Simulation summary

## wurtzite boron phosphide (space group P6_3mc)
PBEsol results
lattice constant a: 3.180 Å
lattice constant c: 5.275 Å
density: 3.004 g/cm³
mean distance to the nearest neighbour: 1.952 Å
mean distance from P to its 4 nearest neighbours: 1.958 Å
measured: BP (F-43m): density 2.9 g/cm³

## tetragonal Fe2PBr (space group P4mm)
rev-vdW-DF2 results
lattice constant a: 3.489 Å
lattice constant c: 5.805 Å
density: 5.230 g/cm³
mean distance to the nearest neighbour: 2.342 Å
mean spacing of the layers: 5.805 Å

## ZnGa2Se4 (space group I-4), Sb substituting for Zn, under +3% of biaxial strain in the (001) plane, 1 in 5
PBE results
lattice constant a: 5.799 Å
lattice constant c: 10.92 Å
mean distance from the doped site to its 4 nearest neighbours: 2.821 Å
change in volume per atom: 1.549 %

## monoclinic yttrium tantalate (space group P2_1)
PBEsol results
lattice constant a: 5.134 Å
lattice constant b: 5.180 Å
lattice constant c: 5.338 Å
density: 7.880 g/cm³
mean distance to the nearest neighbour: 2.037 Å
β of the conventional cell: 97.60 °
measured: YTaO4 (phase not stated): density 7.5 g/cm³ (Nb-activated phosphor)

## ZrMoSe4 (space group P-6m2), P substituting for Se (next to 3 Zr), 1 in 16
r²SCAN+rVV10 results
lattice constant a: 3.503 Å
lattice constant c: 12.77 Å
mean distance from the doped site to its 3 nearest neighbours: 2.531 Å
change in volume per atom: -1.611 %

## orthorhombic ordered Ge1.5Si1.5N4 (space group Imm2)
PBE results
lattice constant a: 5.692 Å
lattice constant b: 5.716 Å
lattice constant c: 8.068 Å
density: 5.241 g/cm³
mean distance to the nearest neighbour: 1.875 Å
mean distance from Ge to its 4 nearest neighbours: 1.948 Å

## zinc-blende InAs (space group F-43m), Mg substituting for In, 1 in 16
PBEsol results
lattice constant a: 6.069 Å
mean distance from the doped site to its 4 nearest neighbours: 2.592 Å
change in volume per atom: -0.451 %

## trigonal HfTi2N3 (space group P-3m1)
PBE results
lattice constant a: 3.094 Å
lattice constant c: 7.483 Å